DFT results

1. Mg4Hg3CdS2Se6 (Cm, #8), +1% uniaxial strain along [010]: GGA-PBEsol V/N 26.6 Å³/atom
2. Os2YGeP (I4mm, #107): r²SCAN mean density of states in a window of roughly ±0.2 eV centred on E_F 0.344 states/eV per atom
3. MgHf4N2O (P-6m2, #187): LAK mean density of states in a window of roughly ±0.2 eV centred on E_F 0.274 states/eV per atom
4. ZrTi3S8 (R-3m): rev-vdW-DF2 E_form -1.50 eV/atom
5. Zn6La2Ca (P6/mmm, #191): HSE (remark: doubtful: it includes the strain energy of another functional's geometry) E_form -0.32 eV/atom
6. Ga3Y5N8 (C222, #21): r²SCAN strong-absorption onset (α = 10 μm⁻¹) 2.525 eV, reflectance at 589 nm 28.86 %, optical constant n at 589 nm 3.308, optical constant n at 193 nm 2.417, optical constant k at λ = 193 nm 1.403
7. Sr3In3Ge2TaO14 (P321): WC (remark: doubtful) directional harmonic mean hole mass ⟨1/m_h*⟩⁻¹ 4.172 m_0
8. Pd5NiGe4 (Pm), -1.5% uniaxial strain along [100]: HSE12s mean density of states in a window of roughly ±0.2 eV centred on E_F 0.145 states/eV per atom, strain energy 1.136 meV per atom, stress along the uniaxial loading direction (positive for tension) -1.341 GPa